Calculated properties

* K2TlAsS3 in Cm: HSE06 theoretical least direct gap 3.13 eV
* monoclinic YTh<sub>2</sub>TaO<sub>8</sub> in P2/c: a calculation of effective masses (r²SCAN on HSE06's structure, without spin-orbit coupling) mean hole mass in r2SCAN 1.97 mₑ, density-of-states mass of the electrons 7.07 mₑ, electron mass in the lightest direction 1.98 mₑ, electrons' distance to the next band at their edge 0.31 eV, density-of-states mass of the holes 2.76 mₑ, hole mass in the lightest direction 1.27 mₑ
* Tl3(CO3)F in R3m: r²SCAN+rVV10 net moment 0.0 μB per atom
* orthorhombic PaNi in Cmcm: PBEsol resistivity at 300 K 23 μΩ cm
* cubic LiFeAlSi in F-43m: r2SCAN energy of formation -0.1 eV per atom
* orthorhombic Zn(SCN)<sub>2</sub> in Fdd2: r2SCAN volume 28 Å³ per atom
* CuAuBr4 in P42/m: r²SCAN+rVV10 energy of formation -0.3 eV per atom
* Mg3SbI3 in Pm-3m: r²SCAN+rVV10 density 4.56 g/cm³, energy above competing phases 119 meV/atom, cohesive energy 2.64 eV/atom
* monoclinic NiBi<sub>6</sub>Br in Cm: r²SCAN+rVV10 density 9.17 g/cm³, energy above competing phases 42 meV/atom, cohesive energy 2.80 eV/atom, states at Fermi level 0.30 per eV per atom
* Ti5C3O2 in R-3m: r²SCAN+rVV10 volume 10 Å³ per atom
* orthorhombic BaPt<sub>2</sub>B<sub>2</sub> in Cmcm: r2SCAN density 9.23 g/cm³, energy above competing phases 96 meV/atom, cohesive energy 5.72 eV/atom, states at Fermi level 0.41 per eV per atom
* orthorhombic LiRh in Pnma: r²SCAN+rVV10 density 6.75 g/cm³, cohesive energy 3.74 eV/atom, states at Fermi level 0.625 per eV per atom
* monoclinic Na<sub>5</sub>Zr<sub>2</sub>F<sub>13</sub> in C2/m: HSE06 theoretical least direct gap 8.61 eV
* rhombohedral K<sub>3</sub>TlF<sub>4</sub> in R3m, carriers: electrons: a thermal average over PBEsol's bands (fitted to HSE06's, with spin-orbit coupling) electrons' conductivity mass on HSE06's bands 2.216 mₑ
* rhombohedral Si<sub>2</sub>O(PO<sub>4</sub>)<sub>2</sub> in R-3: r2SCAN energy of formation -2.5 eV per atom
* hexagonal BaAgSb in P6<sub>3</sub>/mmc: r²SCAN+rVV10 lowest optical vibration 58 cm⁻¹, highest vibration at Γ, with the longitudinal shift 159 cm⁻¹, frequency of Ba in step with its own copies 83 cm⁻¹